Computed values

1. Co23B6 in Fm-3m, Li substituting for Co (next to 3 B), 1 in 23: GGA-PBEsol density of states within about 0.4 eV of the Fermi level 1.051 states/eV per atom, spin polarisation near the Fermi level -51.36 %, net spin moment of the cell 26.04 μB, largest spin moment on one atom 1.951 μB
2. Co2AlSi2 in P-3m1, arsenic-for-silicon substitution, 1 in every 18 substituted: LDA density of states within about 0.4 eV of the Fermi level 0.312 states/eV per atom
3. 3C-silver: HSE density of states within about 0.4 eV of the Fermi level 0.269 states/eV per atom
4. PtPd3Se8 in C2/m: HSE density of states within about 0.4 eV of the Fermi level 0.257 states/eV per atom